With r2SCAN+U, we obtain for infinite-layer NdNiO2 an ε_2^inter(3 eV) of 3.1 and an ε_2^inter(5 eV) of 3.9.